Calculated properties

crystal  system  functional  remark  most stable defect charge state with the Fermi energy at the amorphous InGaZn₄O₇ valence-band edge [e]  stable charge state at the CBM of amorphous InGaZn₄O₇ [e]
N on O's site near the interface of amorphous HfO2 on amorphous InGaZn4O7  5.5 Å into the amorphous HfO2 from interface 2, at a site bonded to 4 Hf  HISS  one site in one model; shallow levels aren't counted; includes a wider rearrangement of the stack; a more oxidized form may be more stable  5  -1